DFT results

* zincblende aluminum arsenide [F-43m, #216], Be-Te pair (Be_Al–Te_As), trigonal C_3v center, charge q = 0: HSE06 at r2SCAN's lattice Be–As separation averaged over 3 neighbours of the defect's beryllium atom (64-site supercell, single-k-point sampling) 2.269 angstrom